Calculated properties

NbZrCN (R3m) | DFT (r2SCAN) | lattice constant a 3.210 Å | lattice constant c 15.79 Å | density 7.433 g/cm³ | mean distance to the nearest neighbour 2.249 Å
VNb2 intermetallic (I4/mmm) | rev-vdW-DF2 | computed band gap 0.00 eV
tetradymite-type Bi2Te2Se, uniaxially strained by +3% along [1-100] | r2SCAN+D3(BJ) | energy relative to the unstrained cell 5.240 meV/atom | uniaxial stress, positive in tension 1.716 GPa
In2AlAsSb2 (I-4m2) | DFT (r2SCAN) | lattice constant a 4.438 Å | lattice constant c 18.87 Å | density 5.138 g/cm³ | mean distance to the nearest neighbour 2.678 Å
ordered Ba0.25Sr0.75O2 (Immm) | r2SCAN+D3(BJ) | mean electron effective mass 0.61 m_e
cesium ytterbium chloride Cs2YbCl4 (I4/mmm), biaxially strained by -0.75% in the (001) plane | DFT (LDA) | lowest optical phonon at the zone centre (negative if imaginary) 42.90 cm⁻¹
Ba2BiSbO6 (C2/m) | DFT (r2SCAN) | highest zone-centre vibration of the computed cell 683.9 cm⁻¹ | energy of mixing from BaBiO3 and BaSbO3 in the P-1 structure -139.5 meV/atom
barium magnesium sulfide BaMg2S3 (P-3m1) | PET-MAD-S 1.6 (machine-learned potential) | lowest optical phonon at the zone centre (negative if imaginary) 90.77 cm⁻¹ | mean lattice thermal conductivity at 300 K 2.135 W/(m K) | lattice thermal conductivity across the c axis at 300 K 2.355 W/(m K) | lattice thermal conductivity along the c axis at 300 K 1.696 W/(m K) | mean lattice thermal conductivity at 300 K with a single isotope of each element 2.151 W/(m K)
TiRuIrAl intermetallic (F-43m) | DFT-PBEsol | highest zone-centre vibration of the computed cell 372.1 cm⁻¹
BaCaAuBi intermetallic (F-43m) | r2SCAN+D3(BJ) | computed smallest direct gap 1.028 eV
FeRu3Ga12 intermetallic (Amm2) | PET-OMat-S+D3(BJ) (machine-learned potential) | bulk modulus 113 GPa
half-Heusler TiPtGe, external pressure of 10 GPa | SCAN | volume 16.3 Å³/atom